Simulation summary

Crystal; System; Functional; Remark; Result
Ni_6/c-TaN(100) (clean surface, distorted cubic substrate); most stable configuration found, no reaction with the surface; RPBE; "the same calculation in r2SCAN+rVV10 missed its lab check; rests on an intact structure that is metastable against reacting with the surface; a soft, vacancy-free slab, unlike the real crystal; the flat form isn't level"; "per-atom dissociation energy of the supported cluster into isolated adatoms 0.68 eV; dissociation energy for loss of one atom as an isolated adatom 1.10 eV; formation energy per metal atom (reference: bulk metal) 0.72 eV; per-atom atomization energy of the supported cluster, to free atoms and the bare surface 3.41 eV; splitting energy into 4-atom + 2-atom adsorbed clusters 1.36 eV; splitting energy into 3-atom + 3-atom adsorbed clusters 1.47 eV"
Pt_4/h-BN monolayer; most stable configuration found, no reaction with the surface; HSE06+D3(BJ)//r2SCAN+rVV10; "the same calculation in r2SCAN+rVV10 missed its lab check; a much lower form may have been missed"; "per-atom dissociation energy of the supported cluster into isolated adatoms 1.54 eV; per-atom atomization energy of the supported cluster, to free atoms and the bare surface 3.03 eV; splitting energy into 2-atom + 2-atom adsorbed clusters 3.81 eV"
cluster of 5 Ni atoms on the bare GaN(101̄0) surface; most stable configuration found, no reaction with the surface; rev-vdW-DF2; the same calculation in r2SCAN+rVV10 missed its lab check; "per-atom dissociation energy of the supported cluster into isolated adatoms 0.75 eV; dissociation energy for loss of one atom as an isolated adatom 1.15 eV; formation energy per metal atom (reference: bulk metal) 1.10 eV; splitting energy into 3-atom + 2-atom adsorbed clusters 1.03 eV"
Ag4 cluster on defective freestanding 1L-MoS₂, with 1 of every 16 top-face S atoms missing; most stable configuration found, no reaction with the surface; DFT-PBEsol; "the same calculation in r2SCAN+rVV10 missed its lab check; each separated part has a vacancy of its own"; "per-atom dissociation energy of the supported cluster into isolated adatoms -0.46 eV; dissociation energy for loss of one atom as an isolated adatom -0.54 eV; splitting energy into 2-atom + 2-atom adsorbed clusters 0.88 eV"
Mo2/H-Si(110), with one H on every top Si atom; lowest-energy structure found, surface reactions included; r2SCAN+rVV10; "this method missed its lab check; it reacts with the surface, and a lower structure may well be missing"; "per-atom dissociation energy of the supported cluster into isolated adatoms 0.34 eV; formation energy per metal atom (reference: bulk metal) 2.70 eV; per-atom atomization energy of the supported cluster, to free atoms and the bare surface 3.29 eV"
a 3-atom Pt cluster on Ru(0001); lowest form found, unreacted with the surface; RPBE; the same calculation in r2SCAN+rVV10 missed its lab check; "per-atom dissociation energy of the supported cluster into isolated adatoms 0.20 eV; dissociation energy for loss of one atom as an isolated adatom 0.45 eV; formation energy per metal atom (reference: bulk metal) -0.01 eV; per-atom atomization energy of the supported cluster, to free atoms and the bare surface 4.84 eV"
6-atom Au cluster on bare β-Si₃N₄(0001); most stable configuration found, no reaction with the surface; HSE06+D3(BJ)//r2SCAN+rVV10; "the same calculation in r2SCAN+rVV10 missed its lab check; the surface is metastable, as it has a lower form"; "per-atom dissociation energy of the supported cluster into isolated adatoms 0.62 eV; per-atom atomization energy of the supported cluster, to free atoms and the bare surface 3.13 eV; splitting energy into 4-atom + 2-atom adsorbed clusters 0.30 eV"
Cu_6 on the (101) surface of α-cristobalite SiO₂ bearing 4.9 Cl atoms per nm²; most stable configuration found, no reaction with the surface; r2SCAN+rVV10; this method missed its lab check; "per-atom dissociation energy of the supported cluster into isolated adatoms 2.00 eV; dissociation energy for loss of one atom as an isolated adatom 2.75 eV; formation energy per metal atom (reference: bulk metal) 1.84 eV; per-atom atomization energy of the supported cluster, to free atoms and the bare surface 2.30 eV; splitting energy into 3-atom + 3-atom adsorbed clusters 3.27 eV"
Mo_6 on NH-terminated TiN(111), NH filling every site of the next N layer; most stable configuration found, no reaction with the surface; RPBE; "the same calculation in r2SCAN+rVV10 missed its lab check; rests on an intact structure that is metastable against reacting with the surface; an idealized termination"; "per-atom dissociation energy of the supported cluster into isolated adatoms 0.98 eV; dissociation energy for loss of one atom as an isolated adatom 1.29 eV; formation energy per metal atom (reference: bulk metal) 2.20 eV; per-atom atomization energy of the supported cluster, to free atoms and the bare surface 3.45 eV; splitting energy into 4-atom + 2-atom adsorbed clusters 2.06 eV; splitting energy into 3-atom + 3-atom adsorbed clusters 2.48 eV"
a 4-atom Ti cluster on Al(111); lowest form found, unreacted with the surface; r2SCAN+rVV10; this method missed its lab check; "per-atom dissociation energy of the supported cluster into isolated adatoms 0.86 eV; dissociation energy for loss of one atom as an isolated adatom 0.92 eV; formation energy per metal atom (reference: bulk metal) 1.06 eV; per-atom atomization energy of the supported cluster, to free atoms and the bare surface 3.81 eV; splitting energy into 2-atom + 2-atom adsorbed clusters 1.66 eV"
W_3/hydroxylated α-Al₂O₃(0001) with 15.3 μ-OH per nm²; most stable configuration found, no reaction with the surface; r2SCAN+rVV10; "this method missed its lab check; rests on an intact structure that is metastable against reacting with the surface; the flat form isn't level"; "per-atom dissociation energy of the supported cluster into isolated adatoms 2.65 eV; formation energy per metal atom (reference: bulk metal) 4.79 eV; per-atom atomization energy of the supported cluster, to free atoms and the bare surface 3.56 eV"
4-atom W cluster on bare CoSi₂(111), ending in a Si-Co-Si trilayer; most stable configuration found, no reaction with the surface; r2SCAN+rVV10; "this method missed its lab check; rests on an intact structure that is metastable against reacting with the surface; the flat form isn't level"; "per-atom dissociation energy of the supported cluster into isolated adatoms -0.73 eV; dissociation energy for loss of one atom as an isolated adatom -0.11 eV; formation energy per metal atom (reference: bulk metal) 1.35 eV; per-atom atomization energy of the supported cluster, to free atoms and the bare surface 7.00 eV; splitting energy into 2-atom + 2-atom adsorbed clusters 1.77 eV"
2-atom ruthenium nucleus on the surface of monolayer WSe₂; most stable configuration found, no reaction with the surface; DFT-PBEsol; "the same calculation in r2SCAN+rVV10 missed its lab check; rests on an intact structure that is metastable against reacting with the surface; a cluster changed between flat and heaped in this method; the flat form isn't level"; "per-atom dissociation energy of the supported cluster into isolated adatoms 0.29 eV; dissociation energy for loss of one atom as an isolated adatom 0.58 eV; formation energy per metal atom (reference: bulk metal) 4.41 eV; per-atom atomization energy of the supported cluster, to free atoms and the bare surface 3.36 eV"
a 5-atom Pt cluster on Cu(111); lowest form found, unreacted with the surface; r2SCAN+rVV10; "this method missed its lab check; a larger cell may hold a lower, longer shape"; "per-atom dissociation energy of the supported cluster into isolated adatoms 0.62 eV; dissociation energy for loss of one atom as an isolated adatom 1.09 eV; formation energy per metal atom (reference: bulk metal) 0.76 eV; per-atom atomization energy of the supported cluster, to free atoms and the bare surface 5.35 eV; splitting energy into 3-atom + 2-atom adsorbed clusters 1.17 eV"
Ti_6 on bare β-Mo₂N-type tetragonal W₂N(001); most stable configuration found, no reaction with the surface; DFT-PBEsol; "the same calculation in r2SCAN+rVV10 missed its lab check; a larger cell may hold a lower, longer shape; rests on an intact structure that is metastable against reacting with the surface; the surface is metastable, as it has a lower form"; "per-atom dissociation energy of the supported cluster into isolated adatoms 0.52 eV; dissociation energy for loss of one atom as an isolated adatom 0.76 eV; formation energy per metal atom (reference: bulk metal) -0.19 eV; per-atom atomization energy of the supported cluster, to free atoms and the bare surface 6.01 eV; splitting energy into 4-atom + 2-atom adsorbed clusters 0.81 eV; splitting energy into 3-atom + 3-atom adsorbed clusters 1.47 eV"
cluster of 4 Ru atoms on the bare TiC(100) surface; most stable configuration found, no reaction with the surface; DFT-PBEsol; "the same calculation in r2SCAN+rVV10 missed its lab check; a much lower form may have been missed"; "per-atom dissociation energy of the supported cluster into isolated adatoms 1.07 eV; formation energy per metal atom (reference: bulk metal) 1.44 eV; per-atom atomization energy of the supported cluster, to free atoms and the bare surface 6.33 eV; splitting energy into 2-atom + 2-atom adsorbed clusters 1.94 eV"
2-atom Al nucleus on an Ir(111) substrate; most stable configuration found, no reaction with the surface; r2SCAN+rVV10; this method missed its lab check; "per-atom dissociation energy of the supported cluster into isolated adatoms 0.03 eV; dissociation energy for loss of one atom as an isolated adatom 0.05 eV; formation energy per metal atom (reference: bulk metal) -1.05 eV; per-atom atomization energy of the supported cluster, to free atoms and the bare surface 4.79 eV"
2-atom Co nucleus on a Ti(0001) substrate; most stable configuration found, no reaction with the surface; r2SCAN+rVV10; "this method missed its lab check; the slab's magnetism may be an artefact; its magnetic state differs between methods"; "per-atom dissociation energy of the supported cluster into isolated adatoms 0.23 eV; dissociation energy for loss of one atom as an isolated adatom 0.46 eV; per-atom atomization energy of the supported cluster, to free atoms and the bare surface 4.39 eV"